Simulation summary

According to DFT (PBEsol), the Hf-Ni-Ag compound HfNiAg (I4mm, tetragonal) has a V/N of 16 Å^3/atom.
According to r²SCAN+rVV10, Ti$_{3}$Pt$_{3}$Ge$_{2}$C (I-4m2, tetragonal) has a formation energy from the elements of -0.5 eV/atom.